Calculated properties

According to HSE06 with r²SCAN's spin-orbit shift, PtSSe on GeI2 has a theoretical band gap of GeI2 of 2.66 eV and a theoretical band gap of PtSSe of 2.11 eV. According to r²SCAN+rVV10, a cubic YB12(110)/rhombohedral Al2O3(01-12) junction, coincidence cell 4 has a shortest distance across the interface of 1.47 angstrom and an interface dipole Δ of 2.50 eV. According to HSE06+SOC, Al0.875Ga0.125As/AlAs on AlAs(110) has an Ec(AlAs) - Ec(Al0.875Ga0.125As) of -0.0676 eV, an Ev(Al0.875Ga0.125As) - Ev(AlAs) of 0.0764 eV, a theoretical band gap of Al0.875Ga0.125As of 1.98 eV and a theoretical band gap of AlAs of 1.99 eV. According to r²SCAN+rVV10 with HSE06 band edges, the cubic Li2AgSb(110)/orthorhombic InOF(011) interface has an Ev(Li2AgSb) - Ev(InOF) of 3.84 eV and an Ec(Li2AgSb) - Ec(InOF) of 1.36 eV. At the r²SCAN+rVV10 level, a tetragonal NaMgAs(101)/tetragonal TeO2(100) junction shows a work of separation W_sep of 1.39 J m-2, a shortest distance across the interface of 1.96 angstrom and an interface dipole Δ of -0.592 eV. According to r²SCAN+rVV10, Pm-3n V3Sn(100) on Fm-3m Au(110), fit 4 has a work of separation W_sep of 3.29 J m-2, a shortest distance across the interface of 2.59 angstrom and a junction contact potential of -1.35 eV. According to r²SCAN+rVV10, a cubic BP(110)/cubic TaRuSb(110) junction, coincidence cell 2 has a work of separation W_sep of 2.39 J m-2, a shortest distance across the interface of 2.30 angstrom and an interface dipole Δ of 1.29 eV. According to r²SCAN+rVV10, Cmcm SrSn(001) on I4/mmm Bi2O2Se(101), fit 2 (remark: this method failed a lab check: work of separation) has a work of separation W_sep of 1.08 J m-2.